First-principles data

Formula	Space group	Functional	Enthalpy of formation [eV/atom]
Tl4O(CO3)	P21/m	r2SCAN meta-GGA	-1.01